Calculated properties

We ran harmonic transition-state theory on rev-vdW-DF2 on IrF6* scission to IrF5* + F* on Si-terminated IrSi (011) (axis convention b < a < c) precovered by 7.6 Cl nm⁻² (simulation cell of 1.57 nm² in the surface plane) (remark: this method missed its lab check on clean surfaces' barriers; the barrier may be too high, as the path starts above the reactants' lowest state; the layer rearranges into a higher form than its reference, and a lower one may exist; the saddle is mainly another motion than the bond's breaking; may be too fast, as any rise to the separated fragments isn't counted) and found that its log10(kf/s⁻¹) at 200 °C is 9.4, its log10(kf/s⁻¹) at 300 °C is 9.9 and its log10(kf/s⁻¹) at 400 °C is 10.3. We ran ωB97M-V//r2SCAN+rVV10 with a CCSD(T) cluster correction on the etch step (*O)2Si(OH)2 + HF(g) + MeOH(g) → (*O)2SiF(OH) + CH3OH(g) + H2O(g) (HF replacing OH, with MeOH as the proton's relay) on hydroxylated α-quartz SiO2(0001) with 9.7 geminal silanols per nm² (lateral cell area of 1.44 nm²) (remark: not checked against measurements) and found that its co-adsorption energy of both molecules before reaction (negative if bound) is -0.93 eV, its ΔEr from isolated reactants to desorbed products is -0.01 eV, its energy of reaction from the isolated reactants to the adsorbed products, without desorption is -0.91 eV and its desorption energy of the two gaseous products together is 0.90 eV. We ran PBEsol (partly with r2SCAN force constants) + T-matrix and Boltzmann transport on Rh substituting for Ga (Rh_Ga) in β-gallium oxide (octahedral Ga site, neutral charge state, defect concentration 1 × 10²⁰ cm⁻³) (remark: the same calculation in r2SCAN missed its lab check; the longest shear waves are probably too slow) and found that its mean phonon relaxation rate due to defect scattering at 1 THz is 0.12 ns⁻¹. When N diffusion along the coincidence interface of Mo(001) with TiN(001) (8:9 surface unit cells, twist angle 45°, in-plane strain in TiN of -0.7% and -0.7%) is calculated with PBEsol (remark: the same calculation in r2SCAN missed its lab check; an idealized interface), the segregation energy, E_seg, with respect to the most stable bulk site in Mo (negative for attraction) is -1.86 eV. When decohesion between adjacent (10-10) planes in hexagonal Ti2AlC (space group P63/mmc) (MAX-phase structure, a corrugated cut whose sides interlock by 0.88 Å, with Al outermost on both sides) is calculated with PBEsol on rescaled r2SCAN geometries (remark: not checked against measurements; may be of another magnetic state; this cut was chosen for its relaxed work, and a flat one may break fewer bonds), the ideal work of separation W_sep to create two unrelaxed surfaces is 4.66 J/m^2 and the σ_max of the rigid traction–separation curve (estimated at the r²SCAN peak position) is 32.1 GPa. When the reaction Si(SiH3)4(g) → Si(SiH3)3* + SiH3* (dissociative adsorption) at two bonded surface atoms (bare Si and bare Si) on otherwise H-covered Si(110) (1.25 nm² cell) is calculated with r2SCAN+rVV10 (remark: its k-points omit Γ, so the gap may be too wide), the computed E_LUMO − E_HOMO of the thin slab before the step (surface states counted) is 0.98 eV, the computed thin-slab band gap including surface states at the transition state is 1.40 eV and the computed final-state thin-slab band gap (products adsorbed, surface states included) is 2.05 eV. We ran r2SCAN+rVV10//rev-vdW-DF2 on CH3CH2I on Ru(0001) precovered with 1.3 ethylbenzene molecules per nm² (1.59 nm² cell, PhEt: ethylbenzene) (remark: the same calculation in rev-vdW-DF2 missed its lab check on clean surfaces; the clean surface's cell may differ in width) and found that its ΔE_ads relative to the clean surface (positive = weaker adsorption) is 0.23 eV. We ran PBEsol on rescaled r2SCAN geometries on an additional C atom in a-Ti42C17N41 (single supercell, highest saddle of the minimax percolating path, d(C) = 1.36 Å, d(Ti) = 2.00, 2.01, 2.22 Å, ZPE-uncorrected) (remark: not checked against measurements; the glass itself settled at a saddle, which makes this unsure; a most stable site has a host atom moved to another place, and a lower one may have been missed; an unconverged hop may be higher; exchange with the host's own atoms wasn't searched, and may be easier; for H in metallic glasses such barriers are mostly above the measured ones; a learned potential made the glass) and found that its diffusivity activation energy (Ea) is 3.26 eV.